First-principles data

When CH2N* → HCN* + H* on a RuSi(110) slab (CsCl type, Ru/Si-terminated) with a preadsorbed Si coverage of 14.4 nm⁻² (0.97 nm² cell) is calculated with optB88-vdW//rev-vdW-DF2 (remark: the same calculation in rev-vdW-DF2 missed its lab check on clean surfaces' barriers; the surface itself rearranges), the reverse activation barrier from the separately adsorbed products is 1.24 eV.

We ran RPBE//rev-vdW-DF2 on the reaction Si2H6* → SiH3SiH2* + H* on Si-terminated IrSi(011) (axes b < a < c) precovered with 8.9 Cl per nm² (1.57 nm² cell) and found that its reverse activation barrier from the separately adsorbed products is 2.30 eV and its TS energy vs. gas-phase reactant is 2.01 eV.

We ran r2SCAN+rVV10//rev-vdW-DF2 on the reaction MoCp(CO)2* → Mo(CO)2* + (Cp)* on Mo(110) precovered with 11.4 O per nm² (1.75 nm² cell) (remark: the same calculation in rev-vdW-DF2 missed its lab check on clean surfaces' barriers; the layer rearranges into a higher form than its reference, and a lower one may exist; the layer has a lower arrangement that the search missed; the barrier may be far too high, as the path may not begin at the reactant's lowest pose; the surface itself rearranges; the saddle is mainly another motion than the bond's breaking) and found that its reverse activation barrier from the separately adsorbed products is 1.61 eV.

We ran RPBE//rev-vdW-DF2 on hydrogen transfer to the surface (SiH2Cl2* → SiHCl2* + H*) on Si-terminated Mo3Si(110) with an initial Si adatom density of 8.9 nm⁻² (1.35 nm² cell) and found that its reverse activation barrier from the separately adsorbed products is 1.49 eV and its TS energy vs. gas-phase reactant is 0.83 eV.